Computed values

Task: estimate the r²SCAN result for tin-119 Mössbauer spectra of BiSn2La4 (I-42d).
Answer: Sn isomer shift δ (vs. CaSnO3 or SnO2) 1.90 mm/s, Sn quadrupole splitting -0.43 mm/s, Vzz at the Sn nucleus 4.92 ×10²¹ V/m² and EFG asymmetry (Sn) 0.58